negatively charged NV center in diamond with cap-site silicon
functional: VASP (PBE)
spin-Hamiltonian parameter D: 2828 MHz
C-13 Fermi contact constant AFC at C1: 97.8 MHz
¹³C anisotropic hyperfine parameter b (C1 site): 29.7 MHz

NV⁻ in 3C-SiC (2 side C, ε = (+2, +2, −2)%)
functional: our DFT code (PBE, 216 sites)
spin-Hamiltonian parameter D: 636.4 MHz
rhombic zero-field splitting: 318 MHz
C-13 Fermi contact constant AFC at C1: 47.9 MHz

negatively charged NV center with C at two side sites and Sn at a back site in 3C-SiC at a strain of (+2%, +0.6%, 0%)
functional: VASP (HSE06)
spin-Hamiltonian parameter D: 365.3 MHz
rhombic zero-field splitting: 1240 MHz
C-13 Fermi contact constant AFC at C1: 65.0 MHz